FeSi (iron monosilicide) [Pnma] | r2SCAN | maximum magnetic moment on an individual atom: 1.88 μ_B | saturation magnetization: 0.00 T | magnitude of the spin polarisation of the Fermi-level density of states: 0.00 % | energy of the lowest non-ferromagnetic order relative to the ferromagnetic state: -25 meV per magnetic atom [lab value: FeSi (phase not stated): saturation moment per atom 0.1 μB (5 K, disordered alloy, per Fe atom, magnetisation measurements)]
Li₄Bi₂WO₁₀ [Pc] | r²SCAN+U | mass loss as O₂ in the first decomposition step: 2.0 %
V₄Ni₁₂Cu₃Ga [P2₁/m] | r2SCAN | bulk modulus B: 215 GPa
Cs₂TaVN₄ [I4̄] | r²SCAN+rVV10 | ρ_calc: 5.89 g/cc | energy above the convex hull of competing phases: 12 meV/atom | E_coh per atom: 5.32 eV/atom
Zr₆Fe₉Al₂Si [P6₃/mcm] | r2SCAN | bulk modulus B: 134 GPa
MoSeBr [F4̄3m] | r²SCAN+rVV10 | shear modulus of elasticity: 40 GPa | E: 99 GPa
YAuTe2 [Cm] | r²SCAN+rVV10 | net magnetic moment μ: 0.00 μB per atom
KNaSi2O5 [P-1] | r²SCAN+rVV10 | net magnetic moment μ: 0.00 μB per atom
ZnSc(PO4)(SO4) [I-4m2] | r2SCAN | shear modulus of elasticity: 58 GPa | E: 153 GPa
ThGe₂ (thorium digermanide) [Cmcm] | r2SCAN | ρ_calc: 8.86 g/cc | energy above the convex hull of competing phases: 23 meV/atom | E_coh per atom: 5.22 eV/atom | density of states at the Fermi level: 0.33 per eV per atom [lab value: density 8.64 g/cm³ (ZrSi2 type, pycnometry)]
La₂Ac₃Ni₂Pd₂In [P2/m] | r2SCAN | net magnetic moment μ: 0.00 μB per atom
V₂Cd₂C [P3̄m1], (0001) facet | the study of adsorption in HSE06 (starting from r²SCAN's structures) | HSE06 ΔE_ads(O): 1.91 eV
CoB (cobalt monoboride) [Pnma], (210) facet | RPBE | RPBE-calculated nitrogen adsorption energy ΔE_N*: -0.06 eV
Ni8Cu3ZnGa2Ge5 [Amm2] | r2SCAN | bulk modulus B: 156 GPa
zavaritskite (BiOF) [P4/nmm] | r²SCAN+D4 | bulk modulus B: 106 GPa
Ca2TeSe [Pmmn], (010) surface | r²SCAN+rVV10 | surface energy γ: 0.48 J m-2